1. F-for-O substitution in the TaN(001)/a-Al₂O₃/TaN(001) stack (excess O: 4.8 nm⁻²), 2.1 Å from the outermost atomic plane of the electrode at interface 1, coordinated by 2 Al and 1 Ta, 8.0×10¹³ cm⁻²: HSE06 (remark: one site in one model; not checked against measurements) E_form (EF = electrode Fermi level, μ referenced to molecular F₂ and O₂) -0.29 eV
2. Cl on O's site in a stack of amorphous HfO2 and amorphous SiO2 between TiN(001) electrodes with 1.7 more O per nm², 2.4 Å from the electrode's outer plane at interface 1 (with the amorphous HfO₂), at a site bonded to 2 Hf + 1 Ti, 8.6×10¹³ per cm²: LAK (remark: one site in one model; includes a wider rearrangement of the stack; not checked against measurements) E_form (EF = electrode Fermi level, μ referenced to molecular Cl₂ and O₂) 4.88 eV
3. O vacancy in a stack of orthorhombic Hf0.5Zr0.5O2 between W(001) electrodes, (1 Hf, 2 Zr)-coordinated site in the orthorhombic Hf₀.₅Zr₀.₅O₂ film, 4.1 Å off the outer plane of electrode atoms at interface no. 1, 7.5×10¹³ defects per cm²: LAK (remark: one site in one model; not checked against measurements) defect formation energy at the electrode Fermi level, referenced to O₂ molecules 6.31 eV, oxygen scavenging energy of this site, with the O ending as an interstitial in the electrode interior (negative = favorable) 6.31 eV, ΔE(O: this site → nearer interface), negative if favorable 1.55 eV
4. Si substituting for Ru in an amorphous SiO₂ capacitor with Ru(0001) electrodes and 1.1 additional O atoms per nm², electrode termination layer at interface 1, bonded to 1 O and 9 Ru atoms, sheet density 10.5×10¹³/cm²: r2SCAN (remark: one site in one model; not checked against measurements) formation energy at the electrode Fermi level, referenced to Si and hcp Ru -1.27 eV